Within r2SCAN, substitutional manganese on the iron site (MnFe) in BaFe2Al9 in P6/mmm, hexagonal (1 in 4) is found to have a DOS near EF (about ±0.4 eV) of 0.402 states/eV per atom, a spin polarisation near the Fermi level of -38.27 %, a total magnetic moment per cell of 4.309 μ_B and a maximum site-projected spin moment of 2.399 μ_B.

Within r2SCAN+D3(BJ), Hf2SSe2Te in P3m1, trigonal (remark: doubtful) is found to have a DOS near EF (about ±0.4 eV) of 0.116 states/eV per atom.

Substitutional cadmium on the gold site (CdAu) in Au2Bi in Fd-3m, cubic (25% Cd) was studied in AM05, where its DOS near EF (about ±0.4 eV) equals 0.315 states/eV per atom.

Substitutional arsenic on the germanium site (AsGe) (site 2 of 3) in ordered Si2.5Ge1.5C in Cm, monoclinic (1 in 9) was studied in LDA, where its DOS near EF (about ±0.4 eV) equals 0.122 states/eV per atom.

B20 NiSi in P213 was studied in RPBE, where its DOS near EF (about ±0.4 eV) equals 0.383 states/eV per atom.

Within PBE, neutral niobium on the hafnium site (NbHf) in TiHfNbC3 in P3m1, trigonal (24-atom cell) is found to have a DOS near EF (about ±0.4 eV) of 0.274 states/eV per atom.

Within PBEsol, CoNiPtSi6 in Imm2, orthorhombic is found to have a DOS near EF (about ±0.4 eV) of 0.172 states/eV per atom and an E_mix (ref. CoNi2Si6 and CoPt2Si6, both Immm) of 12.29 meV atom⁻¹.

Ta substituting for Zr (site 1 of 2) in Zr4MoC5 in R-3m (1 in 12) was studied in PBE, where its DOS near EF (about ±0.4 eV) equals 0.253 states/eV per atom.

GeBiTe2 in R-3m, rhombohedral was studied in PBEsol, where its DOS near EF (about ±0.4 eV) equals 0.503 states/eV per atom.

Within PBE, Ti4C3N in R-3m, rhombohedral is found to have a DOS near EF (about ±0.4 eV) of 0.217 states/eV per atom.

Within r2SCAN, a neutral C vacancy (site 3 of 3) in Zr4WC5 in R-3m (30-atom cell) is found to have a DOS near EF (about ±0.4 eV) of 0.196 states/eV per atom.

Substitutional selenium on the phosphorus site (SeP) in MgHfP2 in R-3m, rhombohedral (1 in 14) was studied in PBE, where its DOS near EF (about ±0.4 eV) equals 0.170 states/eV per atom.

Within r2SCAN, a neutral magnesium vacancy (VMg) in MgZn2As2P4 in P-42m, tetragonal (36-atom cell) is found to have a DOS near EF (about ±0.4 eV) of 0.268 states/eV per atom.

Neutral selenium on the tellurium site (SeTe) in Sc2SeTe2 in P-6m2, hexagonal (35-atom cell) was studied in PBE (remark: doubtful), where its DOS near EF (about ±0.4 eV) equals 0.118 states/eV per atom.

Within TPSS, neutral silicon on the cobalt site (SiCo) in fluorite-type cobalt disilicide (24-atom cell) is found to have a DOS near EF (about ±0.4 eV) of 0.239 states/eV per atom.

Si2CGe in P-4m2, tetragonal was studied in GFN1-xTB (tight binding), where its DOS near EF (about ±0.4 eV) equals 0.143 states/eV per atom.

Within PBEsol, a neutral hafnium vacancy (VHf) (site 1 of 3) in Hf5ZrC6 in C2/m, monoclinic (24-atom cell) is found to have a DOS near EF (about ±0.4 eV) of 0.328 states/eV per atom.

Within PBEsol, Sb substituting for Ge (next to 1 Ge and 3 Sn) in SnSiGe2 in P3m1 (1 in 18) is found to have a DOS near EF (about ±0.4 eV) of 0.166 states/eV per atom.

Co2Ni2PtCuAl6 in Pmm2, orthorhombic was studied in r2SCAN, where its DOS near EF (about ±0.4 eV) equals 0.286 states/eV per atom, its spin polarisation near the Fermi level equals 13.21 % and its maximum site-projected spin moment equals 0.964 μ_B.

Mg substituting for Bi in NaYBi in I4/mmm (25% Mg) was studied in PBE, where its DOS near EF (about ±0.4 eV) equals 0.661 states/eV per atom.

Within rev-vdW-DF2, a neutral tellurium vacancy (VTe) (site 8 of 8) in WTiMo2Te8 in P3m1, trigonal (36-atom cell) is found to have a DOS near EF (about ±0.4 eV) of 0.409 states/eV per atom.

Within LDA, a neutral germanium vacancy (VGe) in A15 niobium-germanium in Pm-3n, cubic (32-atom cell) (remark: doubtful: the average over energy may be far from the value at the Fermi level itself, and can even change the other way) is found to have a DOS near EF (about ±0.4 eV) of 1.088 states/eV per atom.

Pt6TaGeSi in P-6, hexagonal was studied in PBE, where its DOS near EF (about ±0.4 eV) equals 0.361 states/eV per atom.

Within rSCAN, B5N3As2 in R3m, rhombohedral is found to have a DOS near EF (about ±0.4 eV) of 0.067 states/eV per atom.

L10 NiCu was studied in r2SCAN+SOC (remark: doubtful: the average over energy may be far from the value at the Fermi level itself, and can even change the other way), where its DOS near EF (about ±0.4 eV) equals 1.013 states/eV per atom.

hafnium diboride in P-3m1, trigonal was studied in PBEsol, where its DOS near EF (about ±0.4 eV) equals 0.082 states/eV per atom.

Within vdW-DF2, β-molybdenum ditelluride is found to have a DOS near EF (about ±0.4 eV) of 0.359 states/eV per atom.

Within r2SCAN, a 2D form of NbWS3Se (remark: doubtful) is found to have a DOS near EF (about ±0.4 eV) of 0.452 states/eV per atom.

Within TPSS, a neutral arsenic vacancy (VAs) (site 2 of 2) in NbMoAs2 in P-3m1, trigonal (32-atom cell) is found to have a DOS near EF (about ±0.4 eV) of 0.557 states/eV per atom.

A neutral tungsten vacancy (VW) (site 2 of 2) in WSiC2 in P3m1, trigonal (32-atom cell) was studied in PBEsol, where its DOS near EF (about ±0.4 eV) equals 0.302 states/eV per atom.

Within PW91, substitutional tellurium on the phosphorus site (TeP) in tantalum phosphide in P-6m2, hexagonal (under -1.2% of biaxial strain in the (0001) plane, 25% Te) is found to have a DOS near EF (about ±0.4 eV) of 0.338 states/eV per atom.

Substitutional tungsten on the molybdenum site (WMo) in TaNbMo2Al12 in Pmmm, orthorhombic (1 in 4) was studied in PBEsol (remark: doubtful: the cell isn't fully relaxed), where its DOS near EF (about ±0.4 eV) equals 0.400 states/eV per atom.